Calculated properties

When a sheet of WSSe (R3m) (2 layers) is calculated with PET-OMat-S+D3(BJ) (machine-learned potential), the cleavage energy is 0.55 J/m2.